Calculated properties

Crystal  System  Functional  Remark  Result
Ir at the Cu(111)/β-Si₃N₄(0001) coincidence interface  solute at the most stable interstitial site, one per 0.50 nm², 9:1 coincidence cell, 0° rotation, Si₃N₄ strained by -0.3% and -0.3%  r2SCAN  not checked against measurements; an idealized interface, with no sites tried inside the Si3N4  solute segregation energy, referenced to a substitutional site in bulk Cu (negative values favour segregation) 0.95 eV
Sc impurity in the Σ17 (410)/[001] symmetrical tilt grain boundary of fcc Cu  replacing the least crowded copper atom, one solute atom for every 0.79 nm²  r2SCAN  this method missed its lab check  solute segregation energy, referenced to a substitutional site in bulk Cu (negative values favour segregation) -1.51 eV
Cr at the Cu/TaN coincidence phase boundary, (111) plane of Cu against the N-terminated (0001) plane of WC-type TaN  0.66 nm² of interface per solute atom, surface cell ratio 4:3, relative rotation 30°, residual TaN strain -0.6% / -0.6%  RPBE  not checked against measurements; an idealized interface, with no sites tried inside the TaN; the two sides sheared, so it depends on the coverage  impurity segregation energy from substitutional solution in bulk copper, energetically most favourable site (negative if bound) -1.41 eV
Hf at the coincidence interface of Cu(111) with Ta-terminated trigonal Ta2N(0001)  one solute atom per 0.72 nm², matched at 13:9 surface cells, rotated by 13.9°, Ta2N strained by -1.2% and -1.2%  RPBE  not checked against measurements; an idealized interface, with no sites tried inside the Ta2N  impurity segregation energy from substitutional solution in bulk copper, energetically most favourable site (negative if bound) -0.37 eV
silicon at the coincidence-lattice interface between the (001) faces of Cu and TiN  solute in place of Cu, 3.3 Å away from the interface plane, areal density one solute per 0.83 nm², 13:9 cell matching, rotation angle 33.7°, TiN in-plane strains of 1.5% and 1.5%  r2SCAN  not checked against measurements; an idealized interface, with no sites tried inside the TiN  solute segregation energy, referenced to a substitutional site in bulk Cu (negative values favour segregation) -0.20 eV
Cu(111)/Si-terminated 3C-SiC(111) coincidence interface containing Au  on the highest-compression Cu site, 1 solute per 0.72 nm², 13:9 surface-cell ratio, 13.9° in-plane rotation, SiC under -1.4% and -1.4% strain  r2SCAN  not checked against measurements; an idealized interface, with no sites tried inside the SiC  solute segregation energy, referenced to a substitutional site in bulk Cu (negative values favour segregation) -0.02 eV
manganese at the coincidence-lattice interface of copper (111) with the oxygen-terminated (0001) face of α-phase Al₂O₃  on the highest-compression Cu site, 1 solute per 0.72 nm², 13:4 surface-cell ratio, 13.9° in-plane rotation, Al₂O₃ under -4.2% and -4.2% strain  r2SCAN  not checked against measurements; an idealized interface, with no sites tried inside the Al2O3; a lower, rearranged form isn't counted; the host has moments that may be an artifact  solute segregation energy, referenced to a substitutional site in bulk Cu (negative values favour segregation) -2.35 eV
Cu(111)/double-layer graphene coincidence interface containing F  0.66 nm² per solute atom, 12:13 coincidence of surface unit cells, 16.1° in-plane rotation, strain in graphene of -1.5% and -1.5%  RPBE+D4  not checked against measurements; an idealized interface, with no sites tried inside the graphene  impurity segregation energy from substitutional solution in bulk copper, energetically most favourable site (negative if bound) -2.08 eV
P at the coincidence-site interface formed by Cu(111) and wurtzite-type AlN(0001) with Al termination  0.72 nm² of interface per solute atom, surface cell ratio 13:9, relative rotation 13.9°, residual AlN strain -2.2% / -2.2%  PBEsol  not checked against measurements; an idealized interface, with no sites tried inside the AlN  impurity segregation energy from substitutional solution in bulk copper, energetically most favourable site (negative if bound) -0.72 eV
Zn segregated to the coincidence interface between Cu(111) and Ti(0001)  most strongly compressed Cu site, area per solute 0.66 nm², surface cells matched 4:3, θ = 30°, ε(Ti) = -0.6% and -0.6%  r2SCAN  not checked against measurements; an idealized interface, with no sites tried inside the Ti  solute segregation energy, referenced to a substitutional site in bulk Cu (negative values favour segregation) -0.01 eV
Sc at the coincidence interface of Cu(111) with Ru(0001)  one solute atom per 0.72 nm², matched at 13:12 surface cells, rotated by 16.1°, Ru strained by -2.7% and -2.7%  RPBE  not checked against measurements; an idealized interface, with no sites tried inside the Ru  impurity segregation energy from substitutional solution in bulk copper, energetically most favourable site (negative if bound) -0.64 eV
S at the coincidence interface of Cu(111) with two sheets of 2H-MoS2  1.04 nm² of interface per solute atom, surface cell ratio 19:12, relative rotation 6.6°, residual MoS₂ strain -0.2% / -0.2%  rev-vdW-DF2  not checked against measurements; an idealized interface, with no sites tried inside the MoS2  impurity segregation energy from substitutional solution in bulk copper, energetically most favourable site (negative if bound) -0.88 eV